Q: What does CCSD(T)//ωB97X-D3(BJ) give for the gas-phase dissociative electron attachment e⁻ + HCOOMe → O2CH + CH3⁻ (parent molecule: methyl formate) (remark: not checked against measurements)?
A: The E$_{th}$ (thermochemical, 0 K) is 3.84 eV.

Task: estimate the CCSD(T)//ωB97X-D3(BJ) result for the gas-phase ion-pair formation e⁻ + YCl2(OMe) → YCl2⁺ + OCH3⁻ + e⁻ (remark: not checked against measurements).
Answer: E$_{th}$ (thermochemical, 0 K) 10.26 eV

Q: What does CCSD(T)//ωB97X-D3(BJ) give for the gas-phase dissociative electron attachment e⁻ + La(vinyl)Cl2 → La(vinyl)Cl⁻ (rearranged) + Cl (remark: not checked against measurements; spin-contaminated)?
A: The E$_{th}$ (thermochemical, 0 K) is 4.36 eV.

Q: What does B2GP-PLYP-D3(BJ)//ωB97X-D3(BJ) give for the gas-phase dissociative ionization e⁻ + SnMeI2 → SnI2 + CH3⁺ + 2 e⁻ (remark: not checked against measurements)?
A: The E$_{th}$ (thermochemical, 0 K) is 10.77 eV.

Q: What does CCSD(T)//ωB97X-D3(BJ) give for the gas-phase dissociative electron attachment e⁻ + AlMe2(NMe3) → AlMe(NMe3) + CH3⁻ (remark: not checked against measurements)?
A: The E$_{th}$ (thermochemical, 0 K) is 2.26 eV.

Q: What does ωB97M-V//ωB97X-D3(BJ) give for the gas-phase dissociative ionization e⁻ + Hf(OMe)4(OH2) → Hf(OMe)4 + H2O⁺ + 2 e⁻ (remark: not checked against measurements)?
A: The E$_{th}$ (thermochemical, 0 K) is 12.91 eV.

Task: estimate the r2SCAN-D4//ωB97X-D3(BJ) result for the gas-phase dissociative electron attachment e⁻ + 4-MeOC6H4NH2 → C7H8NO⁻ (SMILES COc1ccc([NH])cc1) + H (parent molecule: 4-methoxyaniline) (remark: not checked against measurements).
Answer: E$_{th}$ (thermochemical, 0 K) 2.29 eV

Q: What does B2GP-PLYP-D3(BJ)//ωB97X-D3(BJ) give for the gas-phase dissociative ionization e⁻ + WOCl4(SMe2) → WCl4(SMe2)⁺ + O + 2 e⁻ (remark: not checked against measurements)?
A: The E$_{th}$ (thermochemical, 0 K) is 13.38 eV.